Task: estimate the HSEsol result for Fe2PdNi (I4/mmm).
Answer: calculated VBM–CBM gap 0.00 eV

Task: estimate the WC result for orthorhombic Al6CoFe5 (Cmmm, no. 65).
Answer: average DOS within approximately ±0.4 eV of the Fermi level 0.892 states/eV per atom, near-EF spin polarization -40.78 % and highest spin moment of any atom 1.555 μ_B

Q: What does r2SCAN+SOC give for tetragonal Al2PtYZn (I4mm, no. 107)?
A: The V/N is 18.4 Å³/atom.

Task: estimate the PET-MAD-S 1.6 (machine-learned potential) result for orthorhombic CaIn4Ir (Pmma, no. 51).
Answer: V/N 23.2 Å³/atom

Task: estimate the hybrid DFT (HSE06) result for the (010) surface of TiAg2Cu3Al4 (Cm) (4.1 Å film).
Answer: work function φ 4.33 eV

Q: What does DFT-PBEsol give for neutral Au on the Sn site in tetragonal Au2CuSnTe4 (I-42m, no. 121) (32-atom cell, from the pure elements)?
A: The E_form is 0.76 eV.

Q: What does DFT-PBEsol give for the (110) surface of Ta2NbRu (Fm-3m) (11.3 Å film)?
A: The surface energy per unit area is 2.83 J m⁻².

Q: What does DFT (r2SCAN) give for tetragonal Al4CoIr5(110) (P4/mmm, no. 123) (6.3 Å film)?
A: The surface energy per unit area is 2.23 J m⁻².